{"compound": "single antimony adatom at an A-type step, with its square microfacet, on Pt(111)", "method": "transition-state theory on r2SCAN+rVV10 with PBEsol's prefactor", "remark": "this method missed its lab check on barriers; the slab's magnetism may be an artefact", "single-path rate of adatom descent at the step via the hopping mechanism at 25 °C [s⁻¹]": 81, "single-path rate of adatom descent at the step via the hopping mechanism at 100 °C [s⁻¹]": 10000, "single-path rate of adatom descent at the step via the hopping mechanism at 250 °C [s⁻¹]": 2.5e+06, "single-path rate of adatom descent at the step via the hopping mechanism at 400 °C [s⁻¹]": 5.2e+07}
{"compound": "Bi monomer at a close-packed step on Nb(110)", "method": "transition-state theory on RPBE with PBEsol's prefactor", "remark": "the same calculation in r2SCAN+rVV10 missed its lab check on barriers; the slab's magnetism may be an artefact", "single-path rate of adatom descent at the step via the hopping mechanism at 25 °C [s⁻¹]": 0.0060, "single-path rate of adatom descent at the step via the hopping mechanism at 100 °C [s⁻¹]": 4.6, "single-path rate of adatom descent at the step via the hopping mechanism at 250 °C [s⁻¹]": 9100, "single-path rate of adatom descent at the step via the hopping mechanism at 400 °C [s⁻¹]": 610000}
{"compound": "single Mo adatom at a triangular-microfacet step edge (B step) on the (111) face of Ag", "method": "transition-state theory on r2SCAN+rVV10", "remark": "this method missed its lab check on barriers; the adatom is metastable, as it's lower once it enters or rearranges the surface", "single-path rate of adatom descent at the step via the hopping mechanism at 25 °C [s⁻¹]": 71000, "single-path rate of adatom descent at the step via the hopping mechanism at 100 °C [s⁻¹]": 2.1e+06, "single-path rate of adatom descent at the step via the hopping mechanism at 250 °C [s⁻¹]": 9.6e+07, "single-path rate of adatom descent at the step via the hopping mechanism at 400 °C [s⁻¹]": 8.1e+08}
{"compound": "single Au adatom at a triangular-microfacet step edge (B step) on the (111) face of Al", "method": "transition-state theory on RPBE with r2SCAN+rVV10's prefactor", "remark": "the same calculation in r2SCAN+rVV10 missed its lab check on barriers; only a scale, as the barrier is under 3 kT", "single-path rate of adatom descent at the step via the hopping mechanism at 400 °C [s⁻¹]": 1.3e+11}
{"compound": "a single Hf adatom at an A step (with a square microfacet) of Co(0001)", "method": "transition-state theory on RPBE", "remark": "the same calculation in r2SCAN+rVV10 missed its lab check on barriers", "single-path rate of adatom descent at the step via the hopping mechanism at 25 °C [s⁻¹]": 0.079, "single-path rate of adatom descent at the step via the hopping mechanism at 100 °C [s⁻¹]": 35, "single-path rate of adatom descent at the step via the hopping mechanism at 250 °C [s⁻¹]": 36000, "single-path rate of adatom descent at the step via the hopping mechanism at 400 °C [s⁻¹]": 1.7e+06}
{"compound": "a single Hf adatom at an A step (with a square microfacet) of Rh(111)", "method": "transition-state theory on RPBE with PBEsol's prefactor", "remark": "the same calculation in r2SCAN+rVV10 missed its lab check on barriers", "single-path rate of adatom descent at the step via the hopping mechanism at 25 °C [s⁻¹]": 0.00084, "single-path rate of adatom descent at the step via the hopping mechanism at 100 °C [s⁻¹]": 1.0, "single-path rate of adatom descent at the step via the hopping mechanism at 250 °C [s⁻¹]": 3200, "single-path rate of adatom descent at the step via the hopping mechanism at 400 °C [s⁻¹]": 280000}
{"compound": "single iron adatom at an A-type step, with its square microfacet, on Ru(0001)", "method": "transition-state theory on r2SCAN+rVV10 with PBEsol's prefactor", "remark": "this method missed its lab check on barriers; the slab's magnetism may be an artefact", "single-path rate of adatom descent at the step via the hopping mechanism at 25 °C [s⁻¹]": 120, "single-path rate of adatom descent at the step via the hopping mechanism at 100 °C [s⁻¹]": 15000, "single-path rate of adatom descent at the step via the hopping mechanism at 250 °C [s⁻¹]": 3.6e+06, "single-path rate of adatom descent at the step via the hopping mechanism at 400 °C [s⁻¹]": 7.6e+07}
{"compound": "a single Ti adatom at a B step (with a triangular microfacet) of Ti(0001)", "method": "transition-state theory on RPBE with PBEsol's prefactor", "remark": "the same calculation in r2SCAN+rVV10 missed its lab check on barriers; functionals disagree on its spin", "single-path rate of adatom descent at the step via the hopping mechanism at 25 °C [s⁻¹]": 8.2e-10, "single-path rate of adatom descent at the step via the hopping mechanism at 100 °C [s⁻¹]": 1.7e-05, "single-path rate of adatom descent at the step via the hopping mechanism at 250 °C [s⁻¹]": 1.4, "single-path rate of adatom descent at the step via the hopping mechanism at 400 °C [s⁻¹]": 740}
{"compound": "Al monomer at a close-packed step on Ta(110)", "method": "transition-state theory on r2SCAN+rVV10 with PBEsol's prefactor", "remark": "this method missed its lab check on barriers; the program warned about an electronic state; the slab's magnetism may be an artefact", "single-path rate of adatom descent at the step via the hopping mechanism at 25 °C [s⁻¹]": 3.9e-05, "single-path rate of adatom descent at the step via the hopping mechanism at 100 °C [s⁻¹]": 0.11, "single-path rate of adatom descent at the step via the hopping mechanism at 250 °C [s⁻¹]": 900, "single-path rate of adatom descent at the step via the hopping mechanism at 400 °C [s⁻¹]": 130000}
{"compound": "Pt monomer at a close-packed step on Ir(100)", "method": "transition-state theory on PBEsol with r2SCAN+rVV10's prefactor", "remark": "the same calculation in r2SCAN+rVV10 missed its lab check on barriers", "single-path rate of adatom descent at the step via the hopping mechanism at 25 °C [s⁻¹]": 4.7e-10, "single-path rate of adatom descent at the step via the hopping mechanism at 100 °C [s⁻¹]": 1.1e-05, "single-path rate of adatom descent at the step via the hopping mechanism at 250 °C [s⁻¹]": 1.0, "single-path rate of adatom descent at the step via the hopping mechanism at 400 °C [s⁻¹]": 570}
{"compound": "a single Pt adatom at a close-packed step of Ni(100)", "method": "transition-state theory on r2SCAN+rVV10 with RPBE's prefactor", "remark": "this method missed its lab check on barriers", "single-path rate of adatom descent at the step via the hopping mechanism at 25 °C [s⁻¹]": 1.9e-15, "single-path rate of adatom descent at the step via the hopping mechanism at 100 °C [s⁻¹]": 5.3e-10, "single-path rate of adatom descent at the step via the hopping mechanism at 250 °C [s⁻¹]": 0.00084, "single-path rate of adatom descent at the step via the hopping mechanism at 400 °C [s⁻¹]": 2.3}
{"compound": "a single Sb adatom at a B step (with a triangular microfacet) of Cu(111)", "method": "transition-state theory on PBEsol with r2SCAN+rVV10's prefactor", "remark": "the same calculation in r2SCAN+rVV10 missed its lab check on barriers", "single-path rate of adatom descent at the step via the hopping mechanism at 25 °C [s⁻¹]": 1.4, "single-path rate of adatom descent at the step via the hopping mechanism at 100 °C [s⁻¹]": 350, "single-path rate of adatom descent at the step via the hopping mechanism at 250 °C [s⁻¹]": 190000, "single-path rate of adatom descent at the step via the hopping mechanism at 400 °C [s⁻¹]": 6.3e+06}